First-principles data

[DFT-PBEsol] ZrSSe, sheet: valence band maximum below the vacuum level = 5.83 eV